{"compound": "bare TiN(100) against amorphous SiO₂ terminated by 4.1 OH per nm²", "system": "initial uptake of Mo(C6H6)2 after the inhibitor acetic acid (100 Pa; a layer with a one-molecule gap in each cell wherever it stays), precursor partial pressure 10 Pa", "method": "transition-state theory on r2SCAN+rVV10 (no better than guessing on published processes)", "remark": "this method missed its lab check on sticking probabilities; first steps on ideal surfaces, not a film's selectivity; one patch of a glass that a learned potential made; the slab has a lower form; this approach missed its lab check on selectivity; uptake on SiO2 is rough; uptake on TiN(100) is rough", "log10(rate on TiN(100) / rate on SiO₂) at 150 °C": -15.7, "log10(rate on TiN(100) / rate on SiO₂) at 250 °C": -12.5}